Simulation summary

Crystal & Symmetry & Case & Theory & Remark & Result \\
\hline
intermediate in the aqueous cleavage of the B-O bond of B(OH)2-OSi(OH)3 (a cluster model of borosilicate glass) by acid hydrolysis with H3O⁺ & - & no further explicit waters, etchant at 1 mol/L, associative path; at this point: adduct & B3LYP-D4/C-PCM & - & B(central)–O(leaving) bond length 1.690 Å \\
W (110), bare & - & reaction C5H13O2Si* → C3H7* + C2H6O2Si* at a full inhibitor layer of trimethoxy(propyl)silane (bound by Si(nPr)(OMe)3 → SiC5H13O2* + CH2O* + ½ H2; 2.0 per nm²), 1.48 nm² cell & transition-state theory on optB88-vdW//r²SCAN+rVV10 & r2SCAN+rVV10 missed its lab check on layers' densities and losses; an unconfirmed saddle; the products may lie far above their lowest places; with estimated vibrations & log k$_b$ (base 10, backward reaction, s⁻¹) at 250 °C 11.1 \\
CoSi$_2$ & Fm$\bar{3}$m & - & r2SCAN meta-GGA & not checked against measurements & bulk ballistic conductance per unit area along [001] at 300 K 0.793 ×10¹⁵ S/m² \\
hydroxylated α-Al$_2$O$_3$(0001) slab bearing 15.3 bridging OH per square nanometer of surface & - & band of the symmetric Si-C stretch of CH3 bonded to Si (mixed with the skeletal bend at Al bonded to six O; one mode per cell) at the reacting site after the step O-H* + SiMe3Cl → O-SiMe3* + HCl, 1.4 nm² cell & r²SCAN+rVV10 & not checked against measurements; the product may have lower forms; less sure, as it couples to atoms that were held & infrared intensity I$_⊥$ (per cell, field perpendicular to the surface plane) 28 km/mol \\
Ni$_2$Si & Pnma & 0.2 at.% excess Si & PBEsol + dilute-defect thermodynamics & the same calculation in r2SCAN missed its lab check on diffusion in compounds; a lower path may exist & E$_a$,eff for V_Si-mediated diffusion along [001] at 300 °C (formation + migration) 5.02 eV; total effective activation energy Q$_c$ for diffusion parallel to the c axis by the Ni antisite/vacancy defect pair at 300 °C, sum of formation and migration terms 8.38 eV; Q$_{2V}$,eff (∥ c, 300 °C), E$_f$,2V + E$_m$,2V 3.79 eV \\
Cu (111), bare & - & reaction [C4H10O3P]* + Ru(dmbd)(CO)3 → [C4H10O3P]Ru(dmbd)(CO)2* + CO (Ru(dmbd)(CO)3 = tricarbonyl(2,3-dimethylbutadiene)ruthenium) at a full inhibitor layer of butylphosphonic acid (bound by BuPO3H2 → PC4H10O3* + ½ H2; 5.4 per nm²), less one molecule per cell,, 1.48 nm² cell & r²SCAN+rVV10 & not checked against measurements; from a constrained structure, not a true saddle; the reference layer relaxed to a lower form & transition-state energy relative to the separated reactants 2.97 eV; E$_a$ from the adsorbed state 3.47 eV \\
amorphous InGaZnO4 of low density (5.24 g/cm³) & - & In atom (neighbours O at 2.08, 2.09, 2.12 and 2.23 Å; H at 1.84 Å; nearest metal Zn at 2.92 Å; 1.84 Å from the defect) at interstitial H (charge -1; as H on metal; nearest metals In at 1.8 Å, In at 1.9 Å, Zn at 2.8 Å, Zn at 3.0 Å and Zn at 3.3 Å) & HSE06 on r²SCAN geometries & such values missed their lab check, which had only other elements; a learned potential made the glass; usually not the lowest form at this charge; includes a lasting rearrangement of the glass & C_Q (e²qQ/h) of ¹¹⁵In 224 MHz; EFG asymmetry parameter η 0.84 \\
SrHg & Pm-3m & r2SCAN structure & r²SCAN + Boltzmann transport with a constant mean free path & this method missed its lab check; the bands' parts of the mean Hall coefficient nearly cancel, so unequal scattering could change even its sign & Hall carrier concentration n$_H$ at 295 K (from the magnitude of the mean R$_H$) 12.9 ×10²² cm⁻³; Hall-effect mobility at 295 K per nm of carrier mean free path 0.356 cm² V⁻¹ s⁻¹ \\
one Cl atom replacing one O atom in amorphous In-Ga-Zn oxide (In:Ga:Zn atomic ratio 1:3:6) & - & at an O site originally bonded to Ga at 1.84 Å, Zn at 1.99 Å, Zn at 2.01 Å, Zn at 2.07 Å, Fermi level at the conduction band minimum, against ½Cl2 and ½O2 & r2SCAN meta-GGA & a learned potential made the glass; not checked against measurements; one site in one model; in a larger cell the conduction band may take its electrons & defect formation energy, q = -1 3.15 eV \\
RhCl(PF3)* on CN-precovered Rh(111), 2.0 CN nm⁻² & - & 1.01 nm² cell & rev-vdW-DF2 & - & shortest bond between an Rh atom of the adsorbate and an Rh atom of the surface 2.69 Å; nearest surface Rh distance from adsorbate Cl 2.38 Å; Rh–Cl bond length in the adsorbate 2.40 Å; Rh–P bond length in the adsorbate 2.15 Å; F–P bond length in the adsorbate 1.57 Å \\
atomic Cl adsorbed on bare bixbyite Y2O3(111) & - & coverage 0.52 per nm² & r²SCAN+rVV10 & the gap nearly closes, so it's sensitive to the cell and method & adsorbate net charge from Bader analysis -0.82 e; vacuum energy level shift on adsorption 0.22 eV; adsorbate spin magnetic moment from Hirshfeld partitioning (absolute value) 0.00 μB \\
NiSi & Pnma & dissolved Ru, rich limits set by the pure elements or spontaneous vacancies, ignoring other compounds & RPBE on r²SCAN geometries & the same calculation in r2SCAN missed its lab check & equilibrium activation energy for diffusion by the Ni vacancy mechanism, relative to its most stable site (Ni-rich limit) 4.49 eV; activation energy for Ni-vacancy-mediated diffusion at equilibrium under Si-rich conditions, referenced to the most stable site 3.56 eV \\